DFT results

At the MACE-MPA-0 (machine-learned potential) level, Cu2CaSnSe4 (I-42m) shows a Voigt–Reuss–Hill shear modulus of 9.27 GPa, a Young's modulus E in the Hill approximation of 26.08 GPa, a single-crystal elastic constant C11 of 60.26 GPa, a single-crystal elastic constant C12 of 46.60 GPa, a single-crystal elastic constant C13 of 41.14 GPa and a single-crystal elastic constant C33 of 49.15 GPa.
According to MACE-MPA-0 (machine-learned potential), Co3Fe5Pt2 (P4/mmm) has a Voigt–Reuss–Hill shear modulus of 83.67 GPa, a Young's modulus E in the Hill approximation of 220.4 GPa, a single-crystal elastic constant C11 of 299.4 GPa, a single-crystal elastic constant C12 of 116.6 GPa, a single-crystal elastic constant C13 of 179.9 GPa and a single-crystal elastic constant C33 of 256.0 GPa.
At the MACE-MPA-0 (machine-learned potential) level, C2VZr (P4/mmm) (using the HfZrC2 cell parameters) shows a Voigt–Reuss–Hill shear modulus of 101.5 GPa, a Young's modulus E in the Hill approximation of 234.0 GPa, a single-crystal elastic constant C11 of 246.5 GPa, a single-crystal elastic constant C12 of 31.43 GPa, a single-crystal elastic constant C13 of 46.01 GPa and a single-crystal elastic constant C33 of 274.0 GPa.
At the PET-OMAD-S (machine-learned potential) level, HgSe2 (Pa-3) shows a Voigt–Reuss–Hill shear modulus of 11.73 GPa, a Young's modulus E in the Hill approximation of 32.63 GPa, a single-crystal elastic constant C11 of 59.41 GPa, a single-crystal elastic constant C12 of 44.78 GPa and a single-crystal elastic constant C44 of 16.11 GPa.